Calculated properties

We ran ωB97M-V//ωB97X-D3(BJ) on the gas-phase ion-pair dissociation e⁻ + C₂H₃F → C₂H₃⁺ + F⁻ + e⁻ (parent molecule: fluoroethylene) (remark: not checked against measurements) and found that its thermochemical threshold energy at 0 K is 10.47 eV.

We ran optB88-vdW//rev-vdW-DF2 on CHCHCHCCH* → CHCCHCHC* + H* on Cu(111) (remark: not checked against measurements) and found that its reaction energy (each species adsorbed separately) is 0.51 eV.

When a single Au adatom on clean tetragonal W₂N(001) (β-Mo₂N structure) is calculated with rev-vdW-DF2 (remark: the surface is metastable, as it has a lower form), the distance to the nearest W atom (at the easiest hop's saddle) is 2.53 Å, the height above the clean surface's outermost atom (at the easiest hop's saddle) is 2.34 Å, the Bader charge (at the easiest hop's saddle) is -0.48 e and the magnitude of its Hirshfeld spin moment (at the easiest hop's saddle) is 0.00 μB.

When the gas-phase addition of HCHO to MoO₂F₂ to form Mo(HCOO)(OH)F₂ is calculated with ωB97X-D3(BJ), the H-C distance (broken bond, in the product) is 3.45 Å, the H-C Mayer bond order (broken bond, in the product) is 0.00, the H-O distance (new bond in the product) is 0.97 Å, the H-O Mayer bond order (new bond in the product) is 0.95, the C-O distance (new bond in the product) is 1.29 Å and the C-O Mayer bond order (new bond in the product) is 1.26.